SevenNet-0 (machine-learned potential) predicts that tetragonal GaAlBi<sub>2</sub> in P-4m2 (+3% [100]/[001] shear strain) has a lowest optical phonon at the zone centre (negative if imaginary) of 47.47 cm⁻¹.
PET-MAD-S 1.6 (machine-learned potential) predicts that monoclinic Ge<sub>3</sub>Si<sub>3</sub>N<sub>8</sub> in Pm (-0.75% biaxial strain parallel to (100)) has an energy relative to the unstrained cell of 1.625 meV/atom and a mean in-plane stress, positive in tension of -3.099 GPa.
DFT-PBEsol gives cubic PtInAl in F-43m (+3.6% biaxial strain parallel to (001)) a volume of 20.0 Å³/atom.
rev-vdW-DF2 gives InGa3N3Sb in P3m1 (+1% biaxial strain in the (0001) plane) a volume of 16.2 Å³/atom.
RPBE gives cubic ReNiSb in F-43m a lowest optical phonon at the zone centre (negative if imaginary) of 125.4 cm⁻¹.
HSE03 predicts that cubic CoZrF<sub>6</sub> has a magnetic moment of 0.38 μB/atom.
DFT-r2SCAN gives rhombohedral Ir<sub>4</sub>Cd in R-3m (-1.5% biaxial strain parallel to (0001)) a strain normal to the (0001) plane of 1.002 %.
DFT-PBEsol predicts that orthorhombic W<sub>2</sub>MoO<sub>9</sub> in Cmmm (+3.6% biaxial strain parallel to (001)) has a calculated smallest direct gap of 0.741 eV.
WC predicts that cementite (Fe3C) in Pnma has a magnetic moment of 1.53 μB/atom. Experiment gives it a saturation moment per atom of 1.2 μB (cementite, 291 K, average per Fe atom at 18 C).
DFT-PBEsol predicts that VMnAl2B2 in Amm2 (-1% biaxial strain in the (001) plane) has a volume of 10.2 Å³/atom.
DFT (LDA) predicts that trigonal W<sub>2</sub>MoS<sub>6</sub> in P3m1 (remark: doubtful: it includes the strain energy of another functional's geometry) has a formation energy of -1.05 eV/atom.
PET-OMAD-S (machine-learned potential) gives rhombohedral YInN<sub>2</sub> in R-3m (remark: without LO-TO splitting) a highest zone-center phonon of 547 cm-1.
DFT-PBEsol gives monoclinic Ge<sub>3</sub>Si<sub>5</sub>C<sub>4</sub> in Pm a density of states within about 0.4 eV of the Fermi level of 0.181 states/eV per atom.
HSE06@PBE predicts that trigonal Ga<sub>5</sub>Al<sub>3</sub>Se<sub>8</sub> in P3m1 (+2% biaxial strain parallel to (0001), zero out-of-plane strain) has a calculated smallest direct gap of 1.628 eV.
DFT-PBEsol predicts that orthorhombic VPtNi in Imm2 (+1% uniaxial strain parallel to [100]) has a lattice constant a of 2.679 Å, a lattice constant b of 3.591 Å, a lattice constant c of 7.921 Å, a density of 13.28 g/cm³, a mean distance to the nearest neighbour of 2.572 Å and a shortest distance from V to its first shell of neighbours of 2.560 Å.
RPBE+D3 predicts that rock-salt GaP in Fm-3m has a density of states within about 0.2 eV of the Fermi level of 0.553 states/eV per atom, a mean Fermi velocity of 7.843 10⁵ m/s and an energy relative to the zinc blende structure of 376.6 meV/atom.